First-principles data

Q: What does SCAN give for InGaCuO4 (Cm)?
A: The magnetization M is 0.14 Bohr magnetons per atom.

Q: What does HSE06 hybrid DFT give for BiSO(100) (I4/mmm) (3.9 Å thick film)?
A: The calculated direct band gap is 2.557 eV.

Q: What does HSE06 hybrid DFT give for ZnFeTa$_4$ (P4/mcc) (remark: doubtful: it includes the strain energy of another functional's geometry)?
A: The enthalpy of formation is 0.16 eV atom⁻¹.

Q: What does HSE06 hybrid DFT give for AgZn2MnS4 (I-42m)?
A: The maximum atom-resolved spin moment is 4.063 Bohr magnetons.

Q: What does DFT (PBEsol) give for a neutral silver-on-aluminum antisite defect (site 1 of 3) in Al$_6$Ag (R$\bar{3}$m) (28-site supercell, μ_Ag at the Ag-rich limit) (remark: doubtful)?
A: The E$_f$ is 0.07 eV.

Task: estimate the r2SCAN meta-GGA result for a neutral native hafnium interstitial in VHfBr$_6$ (P$\bar{3}$1m) (24-site supercell, all Δμ = 0 relative to the elemental phases) (remark: doubtful: it includes the strain energy of another functional's geometry).
Answer: E$_f$ 2.28 eV

Q: What does r2SCAN+D3(BJ)-ATM give for CuHf$_6$Te$_2$(10$\bar{1}$0) (P$\bar{6}$2m) (19.5 Å thick film)?
A: The work function Φ is 3.75 eV.

Q: What does HSE06 hybrid DFT give for a neutral Sb-on-As antisite (site 1 of 3) in In6P2As3Sb (P1) (24-atom cell)?
A: The calculated largest gap near E$_F$ is 0.232 eV and the calculated HOMO-LUMO gap is 0.232 eV.

Task: estimate the DFT-LDA result for a neutral Zn vacancy in Sc2ZrZn (P4/mmm) (32-atom cell).
Answer: near-Fermi-level density of states (DOS, window half-width ≈ 0.4 eV) 1.155 states/eV per atom

Q: What does DFT (PBEsol) give for a neutral tin-on-antimony antisite defect (site 1 of 2) in Sn$_5$AuSb$_4$ (I4/mmm) (30-site supercell, all Δμ = 0 relative to the elemental phases)?
A: The E$_f$ is 0.03 eV.

Q: What does HSE06 hybrid DFT give for In$_2$SrO$_4$ (P2$_1$/m)?
A: The average distance from Sr to its 7 nearest neighbors is 2.672 angstrom.

Q: What does r2SCAN-L give for AlPd$_{12}$Mg$_3$ (P4/mmm)?
A: The near-Fermi-level density of states (DOS, window half-width ≈ 0.4 eV) is 0.822 states/eV per atom.

Task: estimate the r2SCAN meta-GGA result for an antimony substitutional on tellurium (next to 2 Cd and 2 Zn) in ordered Cd$_{0.25}$Zn$_{0.75}$Te (P$\bar{4}$m2) (on 1 of 16 sublattice sites).
Answer: substitution energy 1.57 eV

Q: What does HSE06 hybrid DFT give for Nb$_2$YB$_6$(10$\bar{1}$0) (P6/mmm) (9.4 Å thick film)?
A: The calculated energy gap is 0.00 eV.

Task: estimate the r2SCAN meta-GGA result for Co substituting for Cr in Na2ScCrO4 (P2/m) (1 in 4) (remark: doubtful).
Answer: maximum atom-resolved spin moment 3.057 Bohr magnetons

Q: What does vdW-DF-cx give for MoTaSi (Ima2)?
A: The near-Fermi-level density of states (DOS, window half-width ≈ 0.2 eV) is 0.787 states/eV per atom.

Task: estimate the HSE06 hybrid DFT result for the (010) surface of Ag2Al (Cm) (4.4 Å film).
Answer: near-Fermi-level density of states (DOS, window half-width ≈ 0.2 eV) 0.335 states/eV per atom

Q: What does HSE06 hybrid DFT give for CoAlMn$_2$C$_4$ (C2) (remark: doubtful)?
A: The atomic volume is 11.3 Å3/atom.

Task: estimate the r2SCAN meta-GGA result for the (110) surface of BeGeAs2 (I-42d) (15.3 Å film).
Answer: calculated direct band gap 1.155 eV

Q: What does DFT (PBEsol) give for a (001)-oriented film of CuBa$_2$P$_2$O$_8$ (thickness of about 13 Å, with substitution of the outermost O by S)?
A: The mean nearest-neighbor separation is 1.821 angstrom, the separation of the outermost nuclei along the surface normal is 13.00 angstrom and the d$_{NN}$ between a substituted site and the rest of the film is 1.974 angstrom.

Task: estimate the MGGAC result for ZnPtIrZr(100) (I$\bar{4}$m2) (10.2 Å thick film).
Answer: work function Φ 4.29 eV

Q: What does DFT (PBEsol) give for AlTa$_2$O$_6$(001) (P4$_2$/mnm) (4.5 Å thick film)?
A: The specific surface energy is 2.75 J/m2.

Q: What does PBEsol+SOC give for MnSe(11$\bar{2}$0) (P6$_3$/mmc) (3.8 Å thick film) (remark: not the ground state)?
A: The near-Fermi-level density of states (DOS, window half-width ≈ 0.4 eV) is 0.917 states/eV per atom, the maximum atom-resolved spin moment is 3.788 Bohr magnetons and the highest atom-resolved orbital moment m$_L$ in absolute value is 0.032 Bohr magnetons.

Q: What does rev-vdW-DF2 give for Y$_4$SrSe$_5$ (R$\bar{3}$m)?
A: The near-Fermi-level density of states (DOS, window half-width ≈ 0.4 eV) is 0.402 states/eV per atom.

Q: What does DFT-LDA give for a zinc substitutional on aluminum (next to 2 Al, 4 B and 8 Fe) in Al$_3$Fe$_4$B$_2$ (P4/mmm) (on 1 of 12 sublattice sites) (remark: doubtful: it includes the strain energy of another functional's geometry)?
A: The substitution energy is 1.19 eV.

Task: estimate the PET-MAD-S 1.6 (machine-learned potential) result for a neutral lead vacancy (site 2 of 2) in Pb$_6$S$_2$SeTe$_3$ (C2/m) (36-site supercell, all Δμ = 0 relative to the elemental phases).
Answer: E$_f$ 1.28 eV

Task: estimate the WC result for an indium substitutional on tin in SnTe$_3$ (P4/mmm) (on 1 of 8 sublattice sites).
Answer: near-Fermi-level density of states (DOS, window half-width ≈ 0.4 eV) 0.501 states/eV per atom

Q: What does HSE06 hybrid DFT give for V$_2$SrO$_6$(010) (C2/m) (3.6 Å thick film)?
A: The ionisation energy is 7.95 eV.

Task: estimate the LAK result for Sn substituting for Si in MgCu2SiSe4 (I-42m) (1 in 4).
Answer: calculated largest gap near E$_F$ 1.096 eV and calculated HOMO-LUMO gap 1.096 eV

Q: What does rVV10 give for a two-dimensional crystal of AuAgCl$_4$ (C2/c) (2-layer-thick film)?
A: The cleavage energy E$_{cl}$ is 0.32 J/m2.

Q: What does LDA+U give for a neutral oxygen vacancy (6-fold site) in NpNa$_4$O$_5$ (I4/m) (supercell of 30 atoms)?
A: The net spin magnetic moment per cell is 5 Bohr magnetons and the maximum atom-resolved spin moment is 1.623 Bohr magnetons.

Task: estimate the vdW-DF3-opt2 result for PtFeTi$_2$Sb$_2$(110) (I$\bar{4}$2d) (4.3 Å thick film).
Answer: ionisation energy 4.48 eV